Simulation summary

Q: What does HSE06 on r2SCAN geometries give for an O atom (bonded to 2 Ga and 1 Zn; 3.13 Å from the defect) at an O vacancy (charge +2; the missing O was bonded to 1 In, 1 Ga and 2 Zn; nearest metals Zn at 2.1 Å, In at 2.2 Å, Zn at 2.3 Å, Ga at 2.6 Å and Ga at 3.6 Å) in melt-quenched amorphous InGaZnO4 (quench rate 3 K/ps) (remark: such values missed their lab check; a learned potential made the glass; includes a lasting rearrangement of the glass)?
A: The quadrupole coupling C_Q of ¹⁷O is 6.48 MHz.